The (100) surface of Na2CdGeO4 [I-4] (5.1 Å film) was studied in PBEsol, where its mean nearest-neighbour distance equals 1.918 angstrom, its separation of the film's two opposite outermost atomic planes equals 3.590 angstrom and its minimum nearest-neighbour distance equals 1.759 angstrom. Within r2SCAN, the (101) face of tetragonal iron disilicide (d_slab = 11.9 Å) is found to have a mean nearest-neighbour distance of 2.289 angstrom, a separation of the film's two opposite outermost atomic planes of 10.42 angstrom and a minimum nearest-neighbour distance of 2.236 angstrom. The (100) face of AlTi₅Zn₂ [I4/mmm] (d_slab = 9.9 Å) was studied in r2SCAN, where its mean nearest-neighbour distance equals 2.732 angstrom, its separation of the film's two opposite outermost atomic planes equals 7.898 angstrom and its minimum nearest-neighbour distance equals 2.678 angstrom. Within r2SCAN, the (11-20) face of C₄Si₂TiW [P3m1] (d_slab = 7.9 Å) is found to have a mean nearest-neighbour distance of 1.889 angstrom, a separation of the film's two opposite outermost atomic planes of 6.670 angstrom and a minimum nearest-neighbour distance of 1.767 angstrom. The (110) face of strontium pyrovanadate (Sr₂V₂O₇) [C2/m] (d_slab = 17.6 Å) was studied in HSE06, where its mean nearest-neighbour distance equals 1.825 angstrom, its separation of the film's two opposite outermost atomic planes equals 16.36 angstrom and its minimum nearest-neighbour distance equals 1.660 angstrom. Within PBEsol, the (110) face of AlCo₄Ga₃ [P4/mmm] (d_slab = 6.0 Å) is found to have a mean nearest-neighbour distance of 2.414 angstrom, a separation of the film's two opposite outermost atomic planes of 4.340 angstrom and a minimum nearest-neighbour distance of 2.362 angstrom. The (100) surface of V2MoO6 [P42/mnm] (9.3 Å film) was studied in PBEsol, where its mean nearest-neighbour distance equals 1.843 angstrom, its separation of the film's two opposite outermost atomic planes equals 9.240 angstrom and its minimum nearest-neighbour distance equals 1.774 angstrom. Within r2SCAN, the (100) face of PdTa₈ [I4/mmm] (d_slab = 19.3 Å) is found to have a mean nearest-neighbour distance of 2.800 angstrom, a separation of the film's two opposite outermost atomic planes of 17.57 angstrom and a minimum nearest-neighbour distance of 2.756 angstrom.